Compound & Symmetry & Case & Theory & Remark & Electron affinity [eV] \\
\hline
ordered Cd$_{0.8}$Zn$_{0.2}$Te & I$\bar{4}$, no. 82 & (100) slab, thickness t = 5.1 Å & N12-SX & - & 3.23 \\
BaZn$_{2}$Sb$_{2}$ & P$\bar{3}$m1, no. 164 & (11$\bar{2}$0) slab, thickness t = 9.1 Å & r²SCAN & - & 2.70 \\
MgSO$_{4}$ & I4$_{1}$/amd, no. 141 & (110) slab, thickness t = 4.7 Å & r2SCAN+rVV10 & - & 2.55 \\
Cs$_{2}$CaClI$_{3}$ & Immm, no. 71 & (010) slab, thickness t = 6.0 Å & SG4 & - & 1.49 \\
Mg$_{3}$N$_{2}$ & R$\bar{3}$c, no. 167 & (11$\bar{2}$0) slab, thickness t = 8.1 Å & r2SCAN+D3(BJ) & - & 2.16 \\
In4AlPAs4 & I-4m2 & (100) surface, 4.2 Å film & LDA & - & 3.88 \\
ordered Ge$_{0.75}$Si$_{0.25}$ & P2$_{1}$/m, no. 11 & (110) slab, 10.1 Å film with H-terminated surfaces & HSE & - & 3.08 \\
wolframite-type GaTaO4 & P2/c & (010) surface, 5.6 Å film & HSE & doubtful: the cells may differ in a second way, such as a distortion that only some of them made, so their differences needn't come from the stated change & 3.17 \\